Relaxed structures from a DFT study of these cases:
- a P vacancy with added H near the interface of Al2O3 on In-terminated InP(001)
- a P vacancy near the interface of Al2O3 on In-terminated InP(001)

They can include metastable forms and reference structures, such as a clean host or a free molecule. Learned potentials proposed many of the starting structures, and made any amorphous part.

A periodic cell (Al58H3In56O98P47, charge -3, net moment 1 μB), relaxed in r2SCAN:
262
Lattice="11.8136 0 0 0 11.8136 0 0.3338 0.4991 31.6408" pbc="T T T"
In 0.438 0.17 0.021
O 7.875 10.859 0.077
In 9.021 3.108 0.215
In 11.486 6.305 0.199
In 2.735 3.386 0.321
In 6.068 0.074 0.404
In 8.883 9.237 0.936
In 2.894 9.131 0.998
P 4.405 4.902 1.59
P 7.359 1.843 1.695
P 1.444 1.749 1.811
P 10.247 4.718 1.763
P 7.191 7.6 1.785
P 1.291 7.485 1.866
P 10.58 10.84 1.851
P 4.494 10.72 2.013
In 5.79 3.373 3.101
In 8.888 0.358 3.208
In 11.766 3.245 3.227
In 8.726 6.197 3.241
In 2.945 6.114 3.275
In 11.782 9.183 3.325
In 2.9 0.392 3.373
In 5.927 9.101 3.399
P 4.454 1.861 4.726
P 7.287 4.708 4.724
P 10.266 7.659 4.716
P 7.417 10.686 4.733
P 10.278 1.833 4.76
P 1.424 4.691 4.75
P 4.332 7.676 4.779
P 1.478 10.629 4.798
In 5.899 0.332 6.196
In 11.758 0.314 6.207
In 2.921 3.254 6.229
In 8.785 3.28 6.23
In 5.844 6.2 6.219
In 11.755 6.198 6.201
In 8.835 9.164 6.214
In 2.918 9.161 6.293
P 1.432 1.781 7.683
P 7.337 1.794 7.714
P 4.377 4.732 7.703
P 10.269 4.752 7.699
P 1.411 7.663 7.699
P 7.327 7.699 7.67
P 10.298 10.639 7.687
P 4.413 10.674 7.69
In 2.909 0.315 9.175
In 8.821 0.302 9.173
In 5.856 3.27 9.194
In 11.763 3.262 9.165
In 2.889 6.188 9.184
In 8.786 6.232 9.181
In 11.751 9.146 9.174
In 5.857 9.166 9.172
P 10.292 1.786 10.63
P 4.382 7.663 10.624
P 1.415 10.639 10.604
P 7.335 10.639 10.63
P 4.377 1.794 10.651
P 1.415 4.726 10.656
P 7.296 4.778 10.656
P 10.281 7.678 10.652
In 5.883 0.327 12.122
In 11.754 0.278 12.119
In 8.819 3.306 12.088
In 2.858 9.116 12.067
In 8.789 9.152 12.126
In 2.897 3.256 12.157
In 5.801 6.213 12.208
In 11.745 6.19 12.168
P 4.39 10.575 13.473
P 1.413 1.749 13.57
P 7.353 1.849 13.551
P 10.304 4.669 13.619
P 1.396 7.717 13.586
P 7.361 7.663 13.628
P 10.2 10.686 13.577
P 4.269 4.776 13.683
In 2.926 12.038 14.934
In 5.854 3.303 15.037
In 11.567 9.076 15.015
In 5.919 9.26 15.034
In 8.891 0.5 15.117
In 8.897 6.186 15.129
In 11.786 3.176 15.204
In 2.608 6.109 15.265
H 1.132 4.529 15.542
P 4.573 1.528 16.376
P 4.576 7.622 16.428
P 1.347 10.61 16.361
P 7.261 10.874 16.479
P 7.427 4.597 16.604
P 10.519 1.573 16.718
P 10.446 7.52 16.668
In 2.876 9.011 17.549
In 8.806 9.182 17.503
In 2.982 2.924 17.673
In 6.336 6.481 17.889
In 8.949 2.987 18.084
In 1.983 5.503 18.089
In 6.052 0.516 18.331
O 1.518 7.574 18.386
O 7.351 8.094 18.601
In 1.049 11.663 18.646
O 1.642 1.797 18.929
O 7.798 1.436 19.129
O 4.541 3.207 19.173
O 2.691 10.321 19.209
H 9.511 4.066 19.319
O 8.597 10.223 19.419
O 3.501 5.916 19.669
O 4.448 0.609 19.774
Al 0.843 8.175 19.842
O 0.859 4.549 19.869
O 6.142 5.802 19.946
Al 7.124 9.25 19.922
O 5.559 10.008 19.924
Al 4.746 4.718 19.977
O 11.207 9.154 19.964
Al 1.179 2.842 20.247
Al 10.076 10.628 20.346
Al 4.023 10.772 20.302
O 11.644 11.58 20.317
Al 4.419 2.16 20.743
Al 7.984 1.381 20.925
O 11.814 7.007 20.904
O 11.447 2.417 20.982
O 2.274 8.268 20.982
Al 3.166 6.781 21.142
O 6.277 2.123 21.156
O 9.559 0.454 21.329
O 2.655 2.875 21.26
Al 0.508 5.428 21.331
O 7.212 8.186 21.404
Al 6.252 6.675 21.513
O 4.815 3.993 21.597
Al 10.862 8.381 21.645
O 8.545 3.031 21.703
Al 11.39 0.763 21.847
O 9.538 9.655 21.766
O 3.18 10.6 21.964
Al 10.28 3.216 22.081
Al 6.731 3.627 22.13
O 2.182 5.607 22.096
O 4.595 6.9 22.138
O 7.325 11.892 22.116
O 4.293 1.099 22.348
O 10.944 4.858 22.325
O 6.957 5.403 22.543
Al 2.143 9.222 22.517
O 1.262 0.866 22.574
Al 3.112 4.036 22.583
O 9.79 7.388 22.687
Al 8.394 8.581 22.748
O 0.332 9.108 22.68
Al 5.977 1.019 22.783
Al 8.949 11.448 22.995
Al 2.869 12.069 23.011
O 10.829 11.49 23.316
O 10.995 2.272 23.412
O 6.493 2.64 23.58
Al 10.272 5.968 23.588
O 2.846 8.068 23.723
O 1.618 3.711 23.754
O 4.155 4.728 23.872
O 8.47 9.97 23.944
Al 1.07 2.016 23.959
Al 3.797 6.536 23.961
Al 11.803 10.252 24.023
O 8.794 1.093 24.123
O 7.545 7.676 24.069
Al 7.291 5.961 24.221
O 1.816 10.344 24.231
O 8.962 5.144 24.397
O 2.805 1.232 24.536
O 11.713 6.324 24.57
O 6.133 12.198 24.562
Al 7.301 1.696 24.796
Al 1.18 5.069 24.871
O 5.242 6.787 24.926
Al 10.298 1.563 25.027
Al 2.397 8.95 25.204
Al 8.127 8.916 25.348
O 12.079 1.381 25.397
Al 5.045 4.615 25.399
O 6.804 4.75 25.407
O 2.609 5.927 25.394
O 10.992 9.533 25.415
O 6.318 9.526 25.625
Al 8.537 4.074 25.847
O 9.429 7.559 25.763
O 10.213 3.262 25.911
Al 11.355 7.738 25.857
Al 6.037 11.213 26.031
Al 3.684 1.415 26.061
O 4.615 2.983 26.12
Al 5.376 8.119 26.103
O 7.8 2.464 26.249
O 1.243 8.283 26.336
O 3.707 8.755 26.34
O 9.726 12.214 26.429
O 1.036 4.257 26.45
O 4.538 11.809 26.726
O 8.575 9.682 26.934
Al 10.259 10.477 26.9
Al 0.742 0.957 27.006
O 4.522 5.317 27.052
Al 11.389 3.571 27.217
Al 2.624 5.077 27.16
O 11.115 6.53 27.197
Al 9.349 6.613 27.244
O 12.059 11.15 27.239
O 2.381 1.45 27.303
O 6.596 7.419 27.252
O 8.736 4.981 27.382
O 6.906 12.052 27.367
Al 8.437 1.181 27.515
Al 2.584 8.089 27.731
Al 4.845 3.622 27.882
O 11.518 1.984 28.016
O 1.925 6.421 28.114
Al 5.611 6.279 28.287
Al 7.656 8.801 28.284
O 3.097 3.788 28.372
O 10.805 9.412 28.443
O 4.171 7.547 28.489
Al 5.363 12.147 28.514
O 4.883 2.053 28.615
O 6.274 4.54 28.571
Al 12.087 6.126 28.581
O 8.825 2.567 28.672
O 8.859 7.428 28.67
O 6.098 9.639 28.669
Al 8.024 4.135 28.825
O 11.671 4.418 28.8
O 1.97 9.524 28.838
Al 0.37 10.401 28.81
Al 3.057 1.931 28.944
O 9.173 12.011 28.963
O 3.674 11.931 29.321
Al 10.49 1.333 29.361
Al 5.159 8.505 29.598
Al 10.009 8.379 29.705
O 11.468 7.106 29.826
O 8.46 9.484 29.796
O 6.096 7.022 29.929
O 11.692 11.777 29.867
Al 3.002 10.491 29.955
Al 8.008 11.155 29.975
O 6.433 12.024 29.985
O 1.723 2.163 30.124
Al 0.551 3.497 30.18
O 8.348 4.741 30.443
O 10.892 2.503 30.735
O 4.129 9.345 30.71
H 4.224 3.037 30.938
O 1.24 4.766 31.191
O 2.053 10.853 31.382
O 10.356 8.447 31.461
In 6.936 6.099 31.619

A periodic cell (Al58H3In56O98P47, charge -1, net moment 1 μB), relaxed in r2SCAN:
262
Lattice="11.8136 0 0 0 11.8136 0 0.3338 0.4991 31.6408" pbc="T T T"
In 6.455 5.721 0.001
In 0.504 0.143 0.069
In 8.992 3.061 0.143
O 7.893 10.857 0.094
In 2.76 3.315 0.212
In 11.501 6.312 0.158
In 6.072 0.055 0.418
In 8.932 9.248 0.904
In 2.945 9.104 1.01
P 4.527 4.762 1.543
P 7.425 1.787 1.7
P 10.301 4.655 1.692
P 1.558 1.724 1.818
P 1.367 7.416 1.839
P 7.328 7.498 1.76
P 10.655 10.794 1.86
P 4.569 10.653 2.041
In 5.917 3.297 3.144
In 8.986 0.327 3.212
In 0.036 3.215 3.191
In 3.085 6.088 3.22
In 8.868 6.112 3.252
In 0.067 9.127 3.314
In 2.996 0.353 3.391
In 6.002 9.007 3.373
P 4.571 1.798 4.744
P 1.58 4.633 4.692
P 7.408 4.658 4.739
P 10.386 7.599 4.713
P 7.532 10.586 4.689
P 10.398 1.791 4.753
P 4.451 7.596 4.785
P 1.578 10.574 4.791
In 0.066 0.269 6.209
In 6.038 0.253 6.181
In 3.053 3.212 6.238
In 8.921 3.231 6.237
In 0.109 6.146 6.167
In 5.982 6.148 6.245
In 8.965 9.11 6.217
In 3.038 9.119 6.279
P 1.569 1.728 7.687
P 7.483 1.721 7.703
P 4.529 4.672 7.728
P 10.437 4.702 7.673
P 1.554 7.613 7.693
P 7.478 7.642 7.69
P 4.551 10.611 7.682
P 10.433 10.584 7.697
In 3.058 0.26 9.173
In 8.975 0.262 9.188
In 0.098 3.221 9.166
In 6.042 3.216 9.209
In 3.041 6.151 9.182
In 8.98 6.179 9.177
In 6.007 9.126 9.174
In 11.9 9.093 9.181
P 4.53 1.749 10.642
P 4.545 7.616 10.628
P 1.559 10.591 10.622
P 7.497 10.587 10.641
P 10.455 1.747 10.65
P 1.555 4.702 10.655
P 7.557 4.687 10.677
P 10.466 7.604 10.691
In 6.054 0.304 12.104
In 11.926 0.27 12.144
In 3.03 3.215 12.119
In 6.045 6.164 12.13
In 3.016 9.074 12.064
In 8.963 9.096 12.121
In 9.101 3.274 12.211
In 11.92 6.12 12.238
P 4.536 10.559 13.438
P 1.554 1.78 13.597
P 7.517 1.822 13.565
P 4.527 4.701 13.569
P 7.553 7.59 13.627
P 1.582 7.67 13.648
P 10.378 10.623 13.578
P 10.638 4.583 13.842
In 3.119 0.264 14.888
In 6.057 9.209 14.938
In 8.946 0.342 15.074
In 5.984 3.229 15.069
In 3.137 6.214 15.08
In 11.803 9.121 15.076
In 9.044 6.094 15.155
In 0.405 3.137 15.582
H 2.362 5.321 16.374
P 4.715 7.681 16.444
P 1.484 10.756 16.359
P 7.231 10.869 16.437
P 4.627 1.578 16.452
P 7.505 4.591 16.623
P 10.423 1.59 16.715
P 10.462 7.612 16.66
In 2.753 2.939 17.496
In 2.945 9.055 17.461
In 8.757 9.214 17.501
In 6.367 6.425 17.939
In 0.318 0.337 18.217
In 8.865 2.958 18.178
O 1.445 7.891 18.342
In 5.976 0.391 18.438
In 0.244 6.141 18.456
O 7.312 8.11 18.594
O 1.467 1.933 18.851
O 7.731 1.391 19.134
O 4.188 3.304 19.078
H 9.551 4.037 19.342
O 2.6 10.11 19.31
O 8.554 10.256 19.369
O 3.344 6.024 19.632
O 4.25 0.641 19.741
Al 1.242 8.936 19.725
O 5.562 10.204 19.806
O 0.721 4.541 19.943
Al 4.504 4.793 19.91
O 6.017 5.769 19.925
Al 7.083 9.284 19.91
O 11.34 9.282 19.969
O 11.498 11.717 20.151
Al 1.061 2.86 20.27
Al 10.037 10.62 20.326
Al 3.91 10.803 20.308
Al 4.259 2.208 20.693
O 11.657 6.904 20.66
Al 7.887 1.391 20.938
O 11.328 2.421 21.009
O 6.159 2.153 21.08
Al 3.024 6.785 21.12
O 2.182 8.292 21.099
O 9.451 0.423 21.34
O 2.52 2.86 21.278
Al 0.401 5.452 21.395
O 7.088 8.198 21.369
O 4.669 4.001 21.518
Al 6.123 6.675 21.494
Al 10.889 8.302 21.499
O 9.496 9.518 21.613
O 8.449 3.03 21.688
Al 11.293 0.756 21.803
O 3.108 10.614 21.985
Al 10.179 3.225 22.123
Al 6.598 3.649 22.076
O 2.068 5.626 22.14
O 4.475 6.894 22.127
O 7.217 11.933 22.127
O 4.193 1.139 22.319
O 10.86 4.85 22.394
O 6.841 5.409 22.526
O 1.154 0.86 22.562
Al 3.003 4.041 22.576
O 9.777 7.356 22.639
Al 2.08 9.225 22.616
Al 8.385 8.539 22.673
O 0.258 9.039 22.675
Al 5.862 1.05 22.78
Al 8.86 11.498 23.007
Al 2.781 12.107 22.983
O 10.752 11.449 23.239
O 10.889 2.284 23.455
O 6.398 2.658 23.537
Al 10.175 5.981 23.63
O 1.534 3.698 23.762
O 4.088 4.712 23.845
O 2.807 8.072 23.783
Al 0.952 2.014 23.949
Al 3.741 6.53 23.932
O 8.448 9.959 23.855
O 7.52 7.676 24.024
Al 11.693 10.2 23.979
O 8.718 1.099 24.151
Al 7.157 5.978 24.218
O 1.706 10.301 24.243
O 8.854 5.16 24.433
O 2.717 1.202 24.535
O 6.046 0.422 24.57
O 11.64 6.33 24.593
Al 7.214 1.737 24.778
Al 1.104 5.069 24.865
O 5.218 6.799 24.863
Al 10.198 1.612 25.085
Al 2.326 8.941 25.249
Al 8.094 8.931 25.286
O 11.988 1.408 25.412
Al 4.952 4.566 25.38
O 6.699 4.744 25.409
O 2.547 5.907 25.381
O 10.918 9.537 25.414
O 6.282 9.546 25.579
O 9.365 7.567 25.757
Al 8.425 4.109 25.895
Al 11.287 7.737 25.867
Al 3.63 1.378 26.044
O 10.117 3.292 25.987
Al 5.336 8.135 26.037
Al 6.01 11.228 26.037
O 4.536 2.958 26.12
O 7.722 2.481 26.238
O 1.172 8.284 26.385
O 3.659 8.719 26.367
O 9.659 0.444 26.479
O 0.966 4.254 26.453
O 4.502 11.795 26.736
O 8.518 9.705 26.893
Al 10.199 10.5 26.877
Al 0.697 0.95 26.987
O 4.438 5.31 27.021
Al 2.556 5.058 27.137
Al 11.341 3.561 27.239
O 11.027 6.509 27.196
Al 9.262 6.625 27.238
O 6.494 7.442 27.245
O 12.007 11.149 27.233
O 2.336 1.417 27.299
O 8.577 5.03 27.436
O 6.876 12.059 27.396
Al 8.358 1.272 27.576
Al 2.538 8.058 27.751
Al 4.761 3.622 27.884
O 11.491 1.967 28.045
O 1.868 6.395 28.108
Al 7.599 8.846 28.25
Al 5.495 6.309 28.269
O 3.017 3.766 28.367
O 10.756 9.409 28.414
Al 5.338 12.133 28.522
O 4.841 2.046 28.61
Al 12.027 6.107 28.552
O 4.094 7.523 28.557
O 6.032 9.679 28.624
O 6.103 4.608 28.65
O 8.786 7.46 28.661
O 8.506 2.658 28.752
O 11.617 4.404 28.821
Al 0.359 10.344 28.767
Al 3.023 1.894 28.926
Al 7.833 4.239 28.907
O 1.948 9.499 28.861
O 9.178 12.109 29.023
O 3.641 11.921 29.329
Al 10.628 1.198 29.419
Al 5.124 8.542 29.569
Al 9.963 8.389 29.672
O 11.416 7.086 29.803
O 8.424 9.529 29.762
O 6.082 7.085 29.927
O 11.763 11.689 29.9
Al 2.976 10.483 29.972
Al 8.01 11.201 29.984
O 6.41 12.017 30.012
O 1.712 2.134 30.145
Al 0.546 3.48 30.168
O 8.104 4.831 30.607
O 10.891 2.466 30.724
O 4.133 9.362 30.718
H 4.282 3.011 30.855
O 1.269 4.731 31.179
O 10.37 8.467 31.418
O 2.093 10.834 31.443

A periodic cell (Al58H3In56O98P47), relaxed in r2SCAN:
262
Lattice="11.8136 0 0 0 11.8136 0 0.3338 0.4991 31.6408" pbc="T T T"
In 6.45 5.702 0.005
In 0.502 0.134 0.07
In 8.98 3.042 0.148
O 7.883 10.845 0.103
In 2.751 3.297 0.221
In 11.497 6.283 0.166
In 6.053 0.03 0.418
In 8.907 9.217 0.899
In 2.922 9.075 0.996
P 4.503 4.746 1.545
P 7.396 1.769 1.696
P 10.271 4.638 1.696
P 1.528 1.71 1.822
P 1.34 7.399 1.843
P 7.295 7.479 1.764
P 10.629 10.768 1.853
P 4.535 10.631 2.033
In 5.872 3.26 3.142
In 8.943 0.289 3.199
In 11.796 3.185 3.189
In 3.036 6.052 3.22
In 8.821 6.078 3.253
In 11.833 9.095 3.315
In 2.95 0.312 3.386
In 5.95 8.976 3.368
P 4.513 1.764 4.745
P 10.339 1.762 4.747
P 1.512 4.604 4.695
P 7.351 4.626 4.741
P 10.333 7.565 4.716
P 7.475 10.556 4.684
P 4.391 7.566 4.778
P 1.524 10.543 4.795
In 5.964 0.202 6.177
In 11.809 0.234 6.195
In 2.967 3.16 6.225
In 8.849 3.184 6.232
In 5.902 6.104 6.233
In 11.844 6.101 6.179
In 8.889 9.064 6.205
In 2.967 9.069 6.275
P 1.491 1.676 7.696
P 7.401 1.677 7.701
P 4.423 4.637 7.708
P 10.346 4.655 7.692
P 1.473 7.575 7.702
P 7.384 7.605 7.68
P 4.476 10.554 7.689
P 10.351 10.552 7.674
In 2.961 0.18 9.17
In 8.875 0.192 9.169
In 5.911 3.158 9.164
In 11.825 3.165 9.166
In 2.942 6.095 9.185
In 8.852 6.128 9.166
In 5.911 9.058 9.188
In 11.807 9.071 9.157
P 4.45 1.662 10.623
P 10.359 1.664 10.636
P 7.354 4.666 10.648
P 10.325 7.611 10.638
P 1.453 4.652 10.67
P 4.437 7.554 10.657
P 1.469 10.519 10.655
P 7.398 10.53 10.654
In 5.94 0.216 12.119
In 2.96 3.128 12.071
In 8.876 3.179 12.058
In 11.776 6.155 12.145
In 2.904 8.976 12.113
In 8.845 9.045 12.144
In 5.875 6.101 12.208
In 11.812 12.001 12.155
P 4.411 10.491 13.479
P 1.454 1.733 13.574
P 7.431 1.733 13.555
P 4.362 4.576 13.637
P 10.314 4.627 13.576
P 10.296 10.526 13.637
P 1.474 7.53 13.694
P 7.423 7.556 13.673
In 2.956 12 14.894
In 5.862 9.084 15.015
In 8.941 0.351 15.084
In 5.902 3.125 15.055
In 0.243 3.485 15.101
In 8.823 5.948 15.141
In 11.776 9.031 15.093
In 2.493 5.548 15.157
P 4.411 7.379 16.33
P 4.633 1.365 16.409
P 1.371 10.709 16.422
P 7.246 10.766 16.433
P 10.471 1.841 16.558
P 7.308 4.557 16.677
P 10.405 7.395 16.677
H 2.997 4.623 17.067
In 2.921 9.001 17.411
In 8.759 9.11 17.509
In 3.232 2.951 17.659
In 6.16 6.484 17.955
In 0.287 0.575 18.106
In 8.827 3.025 18.134
O 1.408 7.9 18.417
In 6.058 0.341 18.456
O 1.496 2.227 18.624
O 7.235 8.121 18.586
In 11.783 6.44 18.658
O 7.796 1.41 19.129
O 4.579 3.272 19.191
H 9.61 4.136 19.23
O 2.726 10.089 19.278
O 8.645 10.212 19.344
O 4.294 0.675 19.745
O 3.46 5.975 19.662
O 0.639 4.743 19.818
Al 1.329 9.043 19.751
O 5.651 10.271 19.825
Al 7.138 9.3 19.919
Al 4.655 4.795 20.014
O 6.12 5.811 19.983
O 11.433 9.373 20.05
O 11.551 11.842 20.04
Al 1.106 3.046 20.13
Al 10.107 10.701 20.307
Al 3.98 10.832 20.303
Al 4.388 2.215 20.742
O 11.559 6.966 20.714
Al 7.963 1.428 20.942
O 11.429 2.543 20.952
O 6.252 2.158 21.135
O 2.569 2.99 21.145
Al 3.088 6.796 21.111
O 2.212 8.293 21.103
O 9.545 0.49 21.307
Al 0.405 5.52 21.408
O 7.149 8.245 21.388
Al 6.192 6.718 21.541
O 4.749 3.995 21.609
Al 10.919 8.417 21.574
O 9.532 9.629 21.638
O 8.522 3.078 21.678
Al 11.386 0.855 21.769
O 3.163 10.63 21.963
Al 10.247 3.279 22.107
Al 6.685 3.676 22.13
O 2.077 5.65 22.092
O 4.522 6.916 22.137
O 7.312 11.943 22.116
O 4.258 1.164 22.334
O 10.884 4.911 22.409
O 1.249 0.922 22.517
Al 3.041 4.078 22.565
O 6.893 5.444 22.568
Al 2.148 9.244 22.623
O 9.823 7.449 22.685
Al 8.421 8.607 22.704
O 0.332 9.07 22.72
Al 5.948 1.059 22.79
Al 8.959 11.507 22.983
Al 2.841 12.114 22.992
O 10.852 11.483 23.188
O 10.968 2.289 23.393
O 6.479 2.669 23.57
O 1.585 3.731 23.74
Al 10.197 6.051 23.664
O 2.87 8.109 23.793
Al 1.026 2.038 23.938
O 4.109 4.75 23.866
O 8.514 10.007 23.886
Al 3.795 6.565 23.978
O 7.564 7.726 24.037
Al 11.772 10.263 24
O 8.801 1.118 24.126
O 1.797 10.363 24.234
Al 7.168 6.036 24.265
O 2.764 1.235 24.529
O 8.884 5.216 24.456
O 6.123 0.42 24.562
O 11.69 6.369 24.588
Al 7.298 1.725 24.788
Al 1.147 5.104 24.863
O 5.292 6.846 24.862
Al 10.257 1.64 25.074
Al 2.391 8.992 25.256
Al 8.147 8.97 25.306
O 12.04 1.418 25.388
Al 4.998 4.535 25.379
O 6.735 4.758 25.421
O 2.579 5.958 25.382
O 10.977 9.586 25.414
O 6.337 9.573 25.592
O 9.427 7.604 25.755
O 10.176 3.323 25.946
Al 8.469 4.133 25.89
Al 11.345 7.78 25.872
Al 6.052 11.249 26.042
Al 3.659 1.391 26.054
O 4.579 2.953 26.122
Al 5.392 8.169 26.059
O 7.787 2.496 26.236
O 1.014 4.273 26.44
O 1.227 8.329 26.376
O 3.717 8.754 26.369
O 9.704 0.472 26.473
O 4.536 11.808 26.726
O 8.568 9.731 26.91
Al 10.243 10.53 26.889
Al 0.726 0.98 26.985
O 4.478 5.316 27.001
Al 2.598 5.084 27.138
Al 11.377 3.596 27.229
O 11.084 6.539 27.19
Al 9.318 6.646 27.233
O 6.554 7.451 27.243
O 12.046 11.178 27.238
O 2.366 1.441 27.3
O 8.639 5.046 27.433
O 6.908 12.089 27.393
Al 8.4 1.287 27.579
Al 2.584 8.084 27.748
Al 4.796 3.637 27.885
O 11.511 1.998 28.03
O 1.912 6.423 28.102
Al 5.544 6.319 28.259
Al 7.65 8.856 28.262
O 3.055 3.791 28.366
O 10.802 9.427 28.419
O 4.144 7.536 28.536
Al 5.367 12.159 28.523
O 4.869 2.065 28.612
O 6.15 4.617 28.63
Al 12.073 6.135 28.556
O 6.08 9.679 28.63
O 8.565 2.675 28.749
O 8.837 7.472 28.658
O 11.653 4.432 28.811
O 1.992 9.521 28.849
Al 0.401 10.368 28.77
Al 3.049 1.92 28.935
Al 7.879 4.253 28.903
O 9.201 12.117 29.02
O 3.671 11.941 29.329
Al 10.643 1.227 29.407
Al 5.162 8.546 29.572
Al 10.008 8.398 29.679
O 11.472 7.117 29.806
O 8.471 9.541 29.769
O 6.112 7.082 29.924
O 11.78 11.716 29.892
Al 3.014 10.499 29.969
Al 8.033 11.209 29.988
O 6.435 12.029 30.005
O 1.725 2.155 30.137
Al 0.552 3.495 30.169
O 8.115 4.829 30.609
O 10.898 2.484 30.718
O 4.159 9.365 30.714
H 4.272 2.978 30.871
O 1.267 4.74 31.191
O 10.357 8.426 31.436
O 2.099 10.831 31.425
